Simulation summary

| crystal | symmetry | case | theory | result |
|---|---|---|---|---|
| VSe₂ | - | two-dimensional structure | DFT (PBEsol) | work function 5.03 eV |
| Ga₄TeSeS₂ | P3m1, No. 156 | - | GW (G0W0@PBE) | theoretical smallest direct gap 1.243 eV |